Computed values

crystal	symmetry	theory	result
AgPbBiBr6	P-31c	r2SCAN+rVV10	occupied Bi 6s band center relative to the valence band maximum -10.06 eV; Bi 6p PDOS per atom integrated over occupied states 2.0; Br 4p PDOS per atom integrated over occupied states 5.4; occupied Br 4p band center relative to the valence band maximum -2.22 eV
rubidium gadolinium zinc sulfide RbGdZnS$_3$	Cmcm, #63	r2SCAN+rVV10	occupied Zn 3d band center relative to the valence band maximum -6.08 eV; S 3p PDOS per atom integrated over occupied states 5.0; occupied S 3p band center relative to the valence band maximum -1.64 eV
YHIBr	R3m, #160	r2SCAN+rVV10	occupied Br 4p band center relative to the valence band maximum -2.57 eV
Cs2Cu2US4	C2/m	r2SCAN+rVV10	occupied U 5f band center relative to the valence band maximum -0.98 eV; S 3p PDOS per atom integrated over occupied states 4.8; occupied S 3p band center relative to the valence band maximum -3.73 eV
CePH	P6$_3$/mmc, #194	r²SCAN	occupied H 1s band center relative to the valence band maximum -2.91 eV
Ba2HfTe2S2	I4/mmm	r2SCAN+rVV10	occupied Te 5p band center relative to the valence band maximum -1.38 eV; S 3p PDOS per atom integrated over occupied states 4.9; occupied S 3p band center relative to the valence band maximum -3.15 eV
cesium rubidium thorium telluride CsRb$_3$Th$_2$Te$_6$	C2/m, #12	r2SCAN+rVV10	occupied Th 5f band center relative to the valence band maximum -0.96 eV; Te 5s PDOS per atom integrated over occupied states 1.7; occupied Te 5s band center relative to the valence band maximum -9.87 eV; Te 5p PDOS per atom integrated over occupied states 4.8; occupied Te 5p band center relative to the valence band maximum -1.38 eV
BaLaCuTeSeS	Pnma, #62	r2SCAN+rVV10	occupied Se 4p band center relative to the valence band maximum -2.71 eV; S 3p PDOS per atom integrated over occupied states 5.0; occupied S 3p band center relative to the valence band maximum -2.85 eV
cesium thallium indium chloride CsTlInCl$_3$	C2/m, #12	r2SCAN+rVV10	occupied In 5s band center relative to the valence band maximum -3.12 eV; In 5p PDOS per atom integrated over occupied states 1.1; Cl 3p PDOS per atom integrated over occupied states 5.5; occupied Cl 3p band center relative to the valence band maximum -3.14 eV
cesium silver plutonium telluride Cs$_2$Ag$_2$PuTe$_4$	C2/m, #12	r2SCAN+rVV10	occupied Pu 5f band center relative to the valence band maximum -1.34 eV; Te 5s PDOS per atom integrated over occupied states 1.7; occupied Te 5s band center relative to the valence band maximum -10.60 eV; Te 5p PDOS per atom integrated over occupied states 4.7; occupied Te 5p band center relative to the valence band maximum -1.90 eV
Cs$_2$TlAsBr$_6$	Fm$\bar{3}$m, #225	r2SCAN+rVV10	occupied As 4s band center relative to the valence band maximum -10.82 eV; As 4p PDOS per atom integrated over occupied states 2.4; Br 4p PDOS per atom integrated over occupied states 5.4; occupied Br 4p band center relative to the valence band maximum -3.08 eV
silver indium zirconium telluride AgInZrTe$_3$	P2$_1$/m, #11	r2SCAN+rVV10	occupied Zr 4d band center relative to the valence band maximum -3.13 eV; Te 5s PDOS per atom integrated over occupied states 1.8; occupied Te 5s band center relative to the valence band maximum -11.70 eV; Te 5p PDOS per atom integrated over occupied states 4.4; occupied Te 5p band center relative to the valence band maximum -3.18 eV
rubidium uranium tin telluride Rb$_2$U$_2$SnTe$_6$	C2/m, #12	r2SCAN+rVV10	occupied Sn 5s band center relative to the valence band maximum -5.45 eV; Sn 5p PDOS per atom integrated over occupied states 1.8; Te 5s PDOS per atom integrated over occupied states 1.7; occupied Te 5s band center relative to the valence band maximum -10.44 eV; Te 5p PDOS per atom integrated over occupied states 4.5; occupied Te 5p band center relative to the valence band maximum -1.99 eV
rubidium indium bromide RbInBr$_6$	P1, #1	r2SCAN+rVV10	occupied Br 4p band center relative to the valence band maximum -1.46 eV
BaLaAs$_2$S$_6$	P2$_1$/c, #14	r2SCAN+rVV10	occupied As 4s band center relative to the valence band maximum -10.37 eV; As 4p PDOS per atom integrated over occupied states 2.7; S 3p PDOS per atom integrated over occupied states 4.6; occupied S 3p band center relative to the valence band maximum -2.71 eV
TlAuBr$_2$Cl$_2$	C2/c, #15	r2SCAN+rVV10	occupied Br 4p band center relative to the valence band maximum -1.50 eV; Cl 3p PDOS per atom integrated over occupied states 5.3; occupied Cl 3p band center relative to the valence band maximum -2.06 eV
lithium chromium tin sulfide LiCrSnS$_4$	Imma, #74	r²SCAN	occupied S 3p band center relative to the valence band maximum -2.19 eV
La3CrS6	Pnnm	r²SCAN	occupied S 3p band center relative to the valence band maximum -2.44 eV
tetragonal TmAgTe2	-	r2SCAN+rVV10	occupied Te 5p band center relative to the valence band maximum -2.75 eV
zinc indium tin chloride ZnIn$_2$SnCl$_6$	P1, #1	r2SCAN+rVV10	occupied Sn 5s band center relative to the valence band maximum -5.15 eV; Sn 5p PDOS per atom integrated over occupied states 1.5; Cl 3p PDOS per atom integrated over occupied states 5.5; occupied Cl 3p band center relative to the valence band maximum -2.92 eV
rubidium tin telluride Rb$_2$Sn$_2$Te$_3$	C2/c, #15	r2SCAN+rVV10	occupied Te 5s band center relative to the valence band maximum -10.88 eV; Te 5p PDOS per atom integrated over occupied states 4.6; occupied Te 5p band center relative to the valence band maximum -2.17 eV
lanthanum silver bromide LaAgBr$_4$	C2/m, #12	r2SCAN+rVV10	occupied Br 4p band center relative to the valence band maximum -2.43 eV
BiCdSe$_2$Br	Pnma, #62	r2SCAN+rVV10	occupied Se 4p band center relative to the valence band maximum -1.98 eV; Br 4p PDOS per atom integrated over occupied states 5.6; occupied Br 4p band center relative to the valence band maximum -2.17 eV
Cs5AsS4Cl2	Amm2	r2SCAN+rVV10	occupied S 3p band center relative to the valence band maximum -1.17 eV; Cl 3p PDOS per atom integrated over occupied states 5.8; occupied Cl 3p band center relative to the valence band maximum -2.01 eV
Cs2Sn3Cl8	C2/m	r2SCAN+rVV10	occupied Cl 3p band center relative to the valence band maximum -2.51 eV
C24H24I2S2Si2	P-1	r2SCAN+rVV10	occupied I 5p band center relative to the valence band maximum -2.93 eV
Sr3GaSb3	Cmce	r2SCAN+rVV10	occupied Sb 5p band center relative to the valence band maximum -1.66 eV
TlMnCl3	Pnma	r2SCAN+U	occupied Cl 3p band center relative to the valence band maximum -1.85 eV
Tl$_2$SeS$_4$	C2/m, #12	r2SCAN+rVV10	occupied S 3p band center relative to the valence band maximum -3.64 eV
barium gadolinium chloride BaGdCl$_5$	C2/c, #15	r2SCAN+rVV10	occupied Cl 3p band center relative to the valence band maximum -1.78 eV
rubidium potassium uranium bromide RbKUBr$_6$	P$\bar{3}$1c, #163	r2SCAN+U	occupied U 5f band center relative to the valence band maximum -0.65 eV; Br 4p PDOS per atom integrated over occupied states 5.4; occupied Br 4p band center relative to the valence band maximum -1.67 eV
potassium sodium gallium phosphide K$_6$Na$_3$GaP$_4$	P6$_3$/mmc, #194	r2SCAN+rVV10	occupied P 3p band center relative to the valence band maximum -0.89 eV